Calculated properties

Calculations on MgSc2GeO6 [R3] with r²SCAN (remark: doubtful) yield a hole eff. mass (directional harmonic avg.) of 2.346 m_e.
Calculations on Ag₂PbZrS₂Se₂ [#5] with PBEsol yield a formation energy from the elements of -0.58 eV/atom.